AlGaNb2O8 (Cm), +0.5% uniaxial strain along [001]
functional: G0W0+BSE
binding energy Eb of the lowest-energy direct exciton: 1.058 eV
lowest optically allowed excitonic transition energy: 4.980 eV
refractive index n at 589 nm with electron-hole interaction: 2.069

trigonal HfTi3Si2C6 (#156)
functional: PET-MAD-S 1.6 (machine-learned potential)
volume per atom: 12.6 A^3/atom

scheelite SrWO4, uniaxial [110] strain of +3%
functional: r2SCAN
remark: doubtful
me*: 2.97 m0

SrSi2-type BaSi2, +1.2% equibiaxial strain in (001)
functional: PBEsol
strain-induced change in total energy: 1.996 meV/atom
mean in-plane stress (negative in compression): 1.070 GPa

tetragonal ScTa2Ga4 (#139)
functional: PBEsol
volume per atom: 16.8 A^3/atom

tetragonal CuFeSb (#129)
functional: LDA+SOC
calculated band gap Eg: 0.00 eV

MnCo2Pd9 (P4/mmm)
functional: r2SCAN
S-wave velocity of the polycrystalline material: 2.389 km s⁻¹
Debye temperature (elastic): 327.9 K

triclinic C2H6N10S2 (#2)
functional: rVV10
remark: doubtful: two programs disagree under rVV10
me*: 2.92 m0

tetragonal RbCuSi2 (#131)
functional: AM05
volume per atom: 43.4 A^3/atom

tetragonal WPd4 (#87)
functional: EAM (force field)
volume per atom: 15.5 A^3/atom

hexagonal Fe5Si (#189)
functional: PBEsol
volume per atom: 10.2 A^3/atom

Mn2FeAl3 (P4/mmm), +1% biaxial strain in the (001) plane
functional: PBEsol
D(E) averaged from about 0.4 eV below to about 0.4 eV above EF: 0.889 states/eV per atom
largest on-site spin moment: 2.075 Bohr magnetons
magnetocrystalline anisotropy energy E_MCA (positive favors an easy axis): 0.082 meV/atom
E_MCA/V (easy axis positive): 1.066 MJ/m³
μ_orb of the most magnetic element: 0.045 Bohr magnetons
mean in-plane stress (negative in compression): 2.183 GPa

monoclinic MgHfNbC (#10)
functional: HSE06
bulk modulus: 103 GPa

orthorhombic LaTeO (#64), +0.5% equibiaxial strain in (001)
functional: r2SCAN
D(E) averaged from about 0.4 eV below to about 0.4 eV above EF: 0.179 states/eV per atom
strain-induced change in total energy: 0.413 meV/atom
mean in-plane stress (negative in compression): 0.631 GPa

orthorhombic BaSr2FeO5 (#71), spin-unpolarized
functional: HSE06
calculated band gap Eg: 0.00 eV

monoclinic Bi2TaSbO8 (#13)
functional: SCAN+rVV10
remark: doubtful: it includes the strain energy of another functional's geometry
formation energy: -1.75 eV atom⁻¹